hexagonal KAgTe (P63/mmc); r²SCAN; energy of formation: -0.8 eV/atom
rhombohedral Ac6PuO12 (R-3); r²SCAN; energy of formation: -3.5 eV/atom
Ba3CoN3 (P63/m); r²SCAN; energy of formation: -0.6 eV/atom
rhombohedral Rh2B (R3m), non-spin-polarized; r²SCAN; energy of formation: -0.2 eV/atom
orthorhombic K2Ag2ZrSe4 (C222); r2SCAN+rVV10; energy of formation: -1.1 eV/atom
tetragonal Cd5Al2Te8 (I-4m2); r2SCAN+rVV10; energy of formation: -0.5 eV/atom
FeCo2Si2 (Pmma); r²SCAN; energy of formation: -0.3 eV/atom
Ba(SeCN)2 (C2/c); HSE; energy of formation: -0.4 eV/atom
rhombohedral Zn2SnO4 (R-3); r2SCAN+rVV10; energy of formation: -1.7 eV/atom
α-NiMoO4; r²SCAN; energy of formation: -1.8 eV/atom; vs measured: formation enthalpy = -251.3 kcal/mol (298 K)
orthorhombic La2Mo2O7 (Pnnm); r2SCAN+U; energy of formation: -2.9 eV/atom
orthorhombic VO (Pmmn); HSE; energy of formation: -2.5 eV/atom; vs measured: VO (face-centred cubic, Fm-3m): formation enthalpy = -431.8 kJ/mol, or -2.238 eV/atom (298 K)